r2SCAN+rVV10 with PBEsol's Born charges and ε∞ gives the perovskite phase of BaSnO₃ ((001) film, +2% epitaxial strain, P4/mmm phase, pseudocubic a ≤ b, monodomain, at constant strain and T = 0 K) (remark: not checked against measurements) an average static permittivity ⟨εs⟩ of 21.1, a static dielectric constant perpendicular to the film of 17.3, an εs along a of 22.9, a static relative permittivity along the b axis of 22.9 and an εc(0) of 17.3.

r2SCAN ΔSCF on r2SCAN+rVV10 geometries gives an O atom (bonded to N) of intact adsorbed NO on pristine Ru(0001) (areal coverage of 0.99 per square nanometer) (remark: not checked against measurements) an O 1s binding energy shift relative to O bonded to 2 H in gas-phase H₂O, with the work function of the adsorbate-free surface added of -4.65 eV, an initial-state O 1s binding energy shift (vs. O bound to 2 H in gaseous H₂O, work function of the adsorbate-free surface added) of 1.59 eV and a final-state (FS) term of the O 1s CLS (ref. O bound to 2 H in H₂O gas, adsorbate-free surface WF added) of -6.24 eV.